First-principles data

Within vdW-DF-cx, ZnAl2S4 in Fd-3m is found to have a m<sub>e</sub>* of 0.40 m_e. Within PBE, Na<sub>5</sub>LiF<sub>6</sub> in #12 is found to have a m<sub>e</sub>* of 0.60 m_e. Within r2SCAN+rVV10, InGa<sub>3</sub>Se<sub>3</sub>S in #156 (+1% axial strain in the [0001] direction) is found to have a m<sub>e</sub>* of 0.16 m_e. Within PBE, ordered Sn<sub>1.5</sub>Ge<sub>1.5</sub>N<sub>4</sub> in #174 (+2% axial strain in the [1-100] direction) is found to have a m<sub>e</sub>* of 0.17 m_e. Sr<sub>2</sub>HfTiO<sub>6</sub> in #12 was studied in PBEsol, where its m<sub>e</sub>* equals 0.72 m_e. Within SCAN, Ga4P3As in Cm (+3% uniaxial strain along [010], other dimensions held) is found to have a m<sub>e</sub>* of 0.09 m_e. CaBaZr<sub>2</sub>O<sub>6</sub> in #123 was studied in PBE, where its m<sub>e</sub>* equals 0.51 m_e. CdZn<sub>2</sub>Te<sub>3</sub> in #156 (+2% axial strain in the [1-100] direction) was studied in LDA, where its m<sub>e</sub>* equals 0.07 m_e. Within LDA, Bi3AsO7 in P-1 (+0.5% biaxial strain in the (001) plane) is found to have a m<sub>e</sub>* of 0.89 m_e. Within r²SCAN, m-HfO<sub>2</sub> (-0.75% equibiaxial strain in (001)) is found to have a m<sub>e</sub>* of 1.36 m_e. Within GFN1-xTB (tight binding), PbSi<sub>2</sub>N<sub>4</sub> in #122 is found to have a m<sub>e</sub>* of 0.56 m_e. rhombohedral BaTiO<sub>3</sub> in #160 (-1.6% equibiaxial strain in (10-10)) was studied in WC, where its m<sub>e</sub>* equals 0.60 m_e. When unstrained BaTiO3 (phase not stated) is measured, the electron mass is 10 m_e (smallest effective mass, slightly oxygen-deficient). Sr<sub>2</sub>HfPbO<sub>6</sub> in #225 was studied in revPBE, where its m<sub>e</sub>* equals 0.31 m_e. Within r2SCAN+D3(BJ), ordered In<sub>0.5</sub>Ga<sub>0.5</sub>Se in #160 is found to have a m<sub>e</sub>* of 0.11 m_e. Within PBE, Li<sub>8</sub>GeO<sub>6</sub> in #148 (-0.8% equibiaxial strain in (0001)) is found to have a m<sub>e</sub>* of 0.66 m_e. Al<sub>3</sub>AsSb<sub>2</sub> in #115 (+2.25% [001] uniaxial strain, lateral dimensions fixed) was studied in PBE, where its m<sub>e</sub>* equals 0.09 m_e. Within r²SCAN, In<sub>2</sub>GaAl<sub>3</sub>N<sub>6</sub> in #156 (under 10 GPa) is found to have a m<sub>e</sub>* of 0.23 m_e. δ-MgB<sub>2</sub>H<sub>8</sub> (-1% equibiaxial strain in (100)) was studied in optB86b-vdW, where its m<sub>e</sub>* equals 0.61 m_e. Within r²SCAN, a two-dimensional crystal of MoSe<sub>2</sub> is found to have a m<sub>e</sub>* of 0.49 m_e. Within r²SCAN, HfNF in F-43m is found to have a m<sub>e</sub>* of 1.16 m_e. Sr2ZrTiO6 in I4/m (-2.25% uniaxial strain along [110]) was studied in PBEsol (remark: doubtful), where its m<sub>e</sub>* equals 0.80 m_e. Within vdW-DF-C09, ordered Cd<sub>0.5</sub>Zn<sub>0.5</sub>S in #156 (+3% biaxial strain parallel to (10-10), zero out-of-plane strain) is found to have a m<sub>e</sub>* of 0.13 m_e. TiSiO<sub>4</sub> in #51 was studied in revPBE (remark: doubtful), where its m<sub>e</sub>* equals 1.38 m_e. TiSiC<sub>2</sub> in #160 was studied in PBE, where its m<sub>e</sub>* equals 0.81 m_e. Within LDA, cubic LaAlO3 in Pm-3m (-0.8% biaxial strain in the (001) plane) is found to have a m<sub>e</sub>* of 0.49 m_e. Within PBE, K<sub>2</sub>AgAlCl<sub>6</sub> in #225 is found to have a m<sub>e</sub>* of 0.32 m_e. Within LDA, WMoSe<sub>2</sub>Te<sub>2</sub> in #156 (-0.75% axial strain in the [11-20] direction) (remark: doubtful) is found to have a m<sub>e</sub>* of 0.57 m_e. Within PBE, TiWO5 in Pmc21 is found to have a m<sub>e</sub>* of 1.01 m_e. Within mBJ, CdBeF<sub>4</sub> in #65 is found to have a m<sub>e</sub>* of 0.70 m_e. Within PBE, Sc<sub>2</sub>PbZrO<sub>6</sub> in #31 (+3% axial strain in the [100] direction) (remark: doubtful) is found to have a m<sub>e</sub>* of 6.83 m_e. BaCaTi<sub>2</sub>O<sub>6</sub> in #225 (+1.5% equibiaxial strain in (111)) was studied in r2SCAN+SOC (remark: doubtful: the result may have an error that comes from the set-up or the analysis), where its m<sub>e</sub>* equals 0.63 m_e. Li<sub>4</sub>ZrS<sub>3</sub>O in #36 was studied in RPBE, where its m<sub>e</sub>* equals 1.91 m_e.